DFT results

bare (111)-oriented aluminum surface, C atom (in CO; bonded to O, and to Al of the surface; one of 2 alike) of the adsorbed product of the step W(CO)5* → W(CO)4* + CO* (earlier: W(CO)6 dissociates at its bond to CO), coverage 0.91 per nm²; r2SCAN on r2SCAN+rVV10 geometries (remark: the product may have lower forms); atoms-in-molecules (AIM) charge on C in the ground state: 0.65 e; net Bader charge of the core-ionized carbon atom, core-hole charge included: -0.03 e; Bader electrons gained by the adsorbate upon core-hole creation (overestimates the charge transfer): 1.09; range of initial-state C 1s core-level shifts among like atoms (max − min): 0.07 eV
gas-phase reaction AlH(CH$_3$)$_2$ + CH$_3$CH$_2$OH → Al(CH$_3$CH$_2$O)(CH$_3$)$_2$ + H$_2$; ωB97M-V//ωB97X-D3(BJ); κ$_{Eckart}$ (highest TS, 100 °C): 1; κ$_{Eckart}$ (highest TS, 200 °C): 1; κ$_{Eckart}$ (highest TS, 300 °C): 1; κ$_{Eckart}$ (highest TS, 400 °C): 1
zinc-blende indium monophosphide, Ag dopant on an In site, net spin 1 μB at charge -1 and 0 μB at charge -2; DD-r2SCAN (remark: from an extrapolated curve; such barriers missed their lab check, and real ones can be far lower); classical hole capture barrier at charge -2 from the configuration coordinate diagram: 0.87 eV
dissociation of adsorbed SiH$_3$Cl into adsorbed SiH$_2$Cl and H on CH$_2$CHCH$_2$-precovered Ni/Si-terminated NiSi(111) (1.7 CH$_2$CHCH$_2$/nm²), 1.16 nm² cell; optB88-vdW//rev-vdW-DF2 (remark: not checked against measurements); ΔE of reaction with adsorbates at infinite separation: -1.24 eV
substitutionally doped 2H-WSe$_2$ (P63/mmc, Re on W, site fraction 12.5%, N_Re = 2.0×10²¹ cm⁻³), bulk layered crystal, periodic array of neutral dopants, at the undoped r2SCAN+rVV10 lattice, site symmetry mm2, no spin-orbit coupling; r2SCAN on r2SCAN+rVV10 geometries (remark: not checked against measurements; another form is close in energy, and other methods may prefer it; its carriers are neither clearly free nor bound; the conduction band edge is ill-defined); change in energy on doping of the lowest level arising from the conduction band edge splitting: -0.690 eV; spectral weight of the lowest level of the split conduction band edge: 29 %; change in energy on doping of the second-lowest level arising from the conduction band edge splitting: -0.041 eV; unfolded spectral weight of the second-lowest component of the split conduction band minimum: 18 %; ΔE on doping (3rd-lowest sublevel of the split CB edge): 0.228 eV; spectral weight of the third-lowest level of the split bottom of the conduction band: 43 %
lone W atom adsorbed on Ti(0001) with both in-plane lattice constants expanded by 3%; RPBE (remark: the same calculation in r2SCAN+rVV10 missed its lab check on metal adatoms; functionals disagree on its spin); energy change on adsorbing an isolated atom on the surface (negative if bound): -5.361 eV
the reaction Hf(NH)F4* → Hf(NH)F3* + F* on Hf/N-terminated HfN(100); r2SCAN+rVV10//rev-vdW-DF2 (remark: the same calculation in rev-vdW-DF2 missed its lab check); transition-state energy relative to the adsorbed reactant: 1.39 eV
TS3 (aq.) of F⁻ etching of the Si-N bond in cluster Si(NH$_2$)$_2$(OH)-NH$_2$ modelling Si3N4, 3 further explicit waters, etchant at 1 mol/L, associative path; at this point: H transfer; ωB97M-V/SMD//B3LYP-D4; Wiberg bond order (WBO) of the silicon–nitrogen bond to the leaving group: 0.72; q$_{IAO}$(central Si): 1.80 e; IAO atomic charge on the departing N atom: -1.02 e
N on O's site with added H near the interface of amorphous Al2O3 on β-Ga2O3(-201), 3.3 Å into the β-Ga2O3 from interface 1; HSE06 (remark: one site in one model; includes a wider rearrangement of the stack; an unsure charge correction; the passivant doesn't stay bonded at the defect; not checked against measurements); binding energy (positive if bound) relative to interstitial H 4.3 Å into the β-Ga2O3 (Fermi level at the VBM of β-Ga2O3): -0.87 eV
a Si dangling bond (backed by three O) near the interface of SiO2 on Si(001), 3.1 Å into the amorphous SiO2 from interface 1, total charge 0, reaction: Si-F + H2O → Si-OH + HF; r2SCAN+rVV10 (remark: one path at one site in one model; not checked against measurements); relative energy of the initial configuration (zero: neutral passivated defect alone + gaseous H$_2$O): -0.55 eV; saddle-point energy measured from the neutral passivated site and a gas-phase H$_2$O molecule at infinite separation: 0.90 eV; E$_{final}$ − [E(isolated neutral passivated site) + E(H$_2$O, gas)]: -0.13 eV
an extra Sn atom in amorphous Ta2O5, charge +2, Fermi level at mid-gap, mean over cells' lowest sites; r2SCAN (remark: not checked against measurements; a learned potential made the glass; the glass settled further in some cells); solution energy relative to bulk Sn: -1.31 eV; formation energy with μ_Sn set to the energy of an isolated Sn atom: -4.44 eV
entrance-channel complex of the gas-phase MoOF$_4$ + Si(OSiH$_3$)$_3$ → MoF$_4$ + Si(O)(OSiH$_3$)$_3$ reaction, doublet; second reactant: a molecular model of an E′ centre, which is a threefold Si with an unpaired electron; surface modeled: silica; PBE0-D3(BJ)//ωB97X-D3(BJ) (remark: not checked against measurements); enthalpy change from the free reactants at 298 K: -16.3 kJ/mol
monoclinic HfO2 [P21/c], Ba on Hf's site next to interstitial H, net spin 0 μB at charge +1 and 1 μB at charge 0; DD-r2SCAN (remark: one charge is never the lowest (negative U); from an extrapolated curve; such values missed their lab check); E$_{rel}$ (q = +1, from the q = 0 geometry): 2.64 eV; Huang-Rhys parameter for charge state +1, from the relaxed geometry of charge state 0: 53
an extra Ag atom in organosilicate glass (SiCOH) with one methyl group to three Si, charge +1, mean over cells; r2SCAN (remark: the glass is a bond-switching model); Bader charge of Ag at the transition state of migration: 0.74 e; transition-state total magnetic moment for migration: 0.0 Bohr magnetons; first-neighbor distance of Ag at the saddle point for migration: 2.26 angstrom; strain energy of the amorphous host at the migration saddle point: 0.47 eV
the aqueous cleavage of the Si-H bond of Si(SiH3)3-H (a cluster model of silicon) by HF2⁻, 1 further explicit water, etchant at 1 mol/L, associative path; ωB97M-V/SMD//B3LYP-D4 (remark: this method missed its lab check; the change with temperature is unreliable; rough, as its top isn't a saddle; with so few waters the barrier may be far off); ΔG‡ at 80 °C (maximum rise in G from the reactants or any prior minimum): 96.9 kJ/mol; log10(k$_{Eyring}$/s⁻¹) per bond at 80 °C with 1 mol/L etchant: -1.5
C_i near SiO$_2$ on polar-face 4H-SiC (model 3), 0.6 Å into the amorphous SiO2 from interface 2, the C face, (000-1), of 4H-SiC against SiO2, bonded to 1 C + 1 O at charge +2, bonded to 1 C + 1 H + 1 O + 1 Si at charge -2; TASK (remark: one site in one model; a metastable level in HSE06; includes a wider rearrangement of the stack; the defect moves or rebonds away from this site; a charge may be bound only by the small cell; the same calculation in HSE06 missed its lab check); (-1/-2) charge transition level above the VBM of 4H-SiC: 2.74 eV